DFT results

When the band of the rock of SiH3 bonded to Si (2 modes per cell) at the reacting site after the step Si2H6(g) → Si2H5* + H* (at the two atoms of one dimer (bare Si and bare Si)) on otherwise H-terminated Si(001)-2×1 (in-plane cell area of 2.4 nm²) is calculated with r²SCAN+rVV10 (remark: the product may have lower forms), the mean harmonic wavenumber weighted by IR intensity is 508 cm^-1 and the harmonic frequency ω of the deuterated analog (D for H) is 416 cm^-1.
When the band of the C-C stretch of CH3 bonded to C (mixed with the wag of CH2 bonded to C and Si; one mode per cell) at the reacting site after the step O-H* + Si(nPr)Cl3 → O-Si(nPr)Cl2* + HCl on alpha-cristobalite SiO2 (101) surface carrying 4.9 × 10¹⁴ single silanols/cm² (in-plane cell area of 1.6 nm²) is calculated with rev-vdW-DF2 (remark: such values missed their lab check in r2SCAN+rVV10; the product may have lower forms), the harmonic wavenumber is 1022 cm^-1.